Within LAK on r2SCAN geometries, an O atom (bonded to 1 In, 2 Ga and 1 Zn; 2.47 Å from the defect) at an O vacancy holding one H (charge -1; as H on metal; the missing O was bonded to 1 In, 1 Ga and 1 Zn; nearest metals In at 1.5 Å, Ga at 1.6 Å, Ga at 2.6 Å, Ga at 3.5 Å and Ga at 3.6 Å) in amorphous InGaZnO4 (remark: such values missed their lab check; a learned potential made the glass; the structure isn't a minimum in HSE06; metals trap two of the electrons, and in HSE06 such forms are almost never as stable as charge +1) is found to have a ¹⁷O quadrupolar coupling constant C_Q of 1.84 MHz.